PBEsol on r2SCAN geometries run on H-Si(100)(2×1) with one Si-H bond on each dimer atom, one impact of a neutral 25 eV Kr atom, incident along the normal, aimed at a point 0.1 Å from the highest Si atom, on a line that passes 0.58 Å from H 1.4 Å above the top and 0.10 Å from Si at the top, slab at 0 K, at the moment of the greatest force on the projectile (remark: not checked against measurements; one trajectory, not a mean) finished: potential energy U, with U = 0 for the slab at rest and the projectile infinitely far away = 8.04 eV